Simulation summary

## m-zirconium oxide, Sc-vacancy pair (Sc_Zr–V_O), charge +2, spin 1/2, on the O site with 3 Zr at a mean 2.09 Å, about C1 symmetry, nucleus: Zr with 7 O at 2.05 to 2.36 Å, 2.36 Å from the atom with the most spin
r2SCAN on HSE06 geometries results
remark: the isotropic part lacks core polarization; in a test radical the isotropic part was over 25% off the all-electron value
axial ⁹¹Zr hyperfine coupling b (A∥ = a + 2b): -0.79 MHz

## ordered Hf0.5Zr0.5O2 (Pc), Al-N pair (Al_Zr–N_O), polar orthorhombic phase, Hf and Zr in alternate (001) planes, charge +3, spin 1/2, on the O site with 1 Hf and 2 Zr at a mean 2.11 Å, about C1 symmetry, nucleus: Zr with 7 O at 2.09 to 2.30 Å, 3.01 Å from the atom with the most spin
r2SCAN on HSE06 geometries results
remark: the isotropic part lacks core polarization; in a test radical the isotropic part was over 25% off the all-electron value
axial ⁹¹Zr hyperfine coupling b (A∥ = a + 2b): -1.13 MHz